Computed values

With RPBE on r²SCAN geometries, we obtain for vacancy-mediated migration of Rh in Mo₃Si (trimolybdenum silicide) (#223) (substitutional on the Mo site, paired with a Mo vacancy, chemical potentials limited by the elemental phases or spontaneous vacancy formation, competing compounds neglected) (remark: the same calculation in r2SCAN missed its lab check; an upper bound; diffusion in real samples may be far faster) an activation energy for diffusion including vacancy formation in the molybdenum-rich limit of 4.02 eV and an activation energy for diffusion including vacancy formation in the silicon-rich limit of 3.61 eV.
With optB86b-vdW on r²SCAN geometries, we obtain for vacancy-mediated migration of Na in Ti₃SiC₂ (titanium silicocarbide) (#194) (on the Si sublattice, in a pair with one Si vacancy) (remark: the same calculation in r2SCAN missed its lab check; diffusion in real samples may be far faster) an equilibrium-vacancy diffusion activation energy with μ_Si set to bulk Si of 3.24 eV.
Calculations on La migration by the vacancy mechanism in Nb (Im-3m) (on Nb's site, paired with a vacancy of Nb) with PBEsol on r²SCAN geometries (remark: the same calculation in r2SCAN missed its lab check on differences between solutes) yield an Ea for diffusion, equilibrium cv of 3.04 eV and a Q at fixed vacancy concentration of 0.18 eV.
With RPBE on r²SCAN geometries, we obtain for Os migration by the vacancy mechanism in IrSi (Pnma) (on Ir's site, paired with a vacancy of Ir, axes b < a < c, rich limits set by the pure elements or spontaneous vacancies, ignoring other compounds) (remark: the same calculation in r2SCAN missed its lab check; an upper bound; diffusion in real samples may be far faster) an activation energy for diffusion including vacancy formation in the iridium-rich limit of 4.33 eV and an activation energy for diffusion including vacancy formation in the silicon-rich limit of 3.01 eV.
With RPBE on r²SCAN geometries, we obtain for Na migration by the vacancy mechanism in Ni2Al3 (P-3m1) (on Ni's site, paired with a vacancy of Ni, rich limits set by the pure elements or spontaneous vacancies, ignoring other compounds) (remark: the same calculation in r2SCAN missed its lab check; an upper bound; diffusion in real samples may be far faster) an activation energy for diffusion including vacancy formation in the nickel-rich limit of 3.02 eV and an activation energy for diffusion including vacancy formation in the aluminum-rich limit of 1.53 eV.
With optB86b-vdW on r²SCAN geometries, we obtain for Os migration by the vacancy mechanism in NbC (Fm-3m) (on Nb's site, paired with a vacancy of Nb, rich limits set by the pure elements or spontaneous vacancies, ignoring other compounds) (remark: the same calculation in r2SCAN missed its lab check; diffusion in real samples may be far faster) an activation energy for diffusion including vacancy formation in the niobium-rich limit of 7.65 eV and an activation energy for diffusion including vacancy formation in the carbon-rich limit of 7.52 eV.
Calculations on vacancy-mediated migration of Cr in Mo₂C (molybdenum hemicarbide) (#60) (substituting for Mo, with an Mo vacancy partner, cell setting a < c < b, rich conditions bounded by the elemental phases or by spontaneous vacancy formation, other compounds neglected) with optB86b-vdW on r²SCAN geometries (remark: the same calculation in r2SCAN missed its lab check; diffusion in real samples may be far faster) yield an activation energy for diffusion including vacancy formation in the molybdenum-rich limit of 5.28 eV and an activation energy for diffusion including vacancy formation in the carbon-rich limit of 5.00 eV.
Calculations on vacancy-mediated migration of Rh in RuTi (#221) (from Rh_Ti plus V_Ti, ground-state pair has Rh moved to the Ru sublattice, rich-limit chemical potentials from the elements or vanishing vacancy formation energy, competing compounds neglected) with optB86b-vdW on r²SCAN geometries (remark: the same calculation in r2SCAN missed its lab check; an upper bound; diffusion in real samples may be far faster) yield an activation energy for diffusion including vacancy formation in the ruthenium-rich limit of 4.50 eV and an activation energy for diffusion including vacancy formation in the titanium-rich limit of 6.03 eV.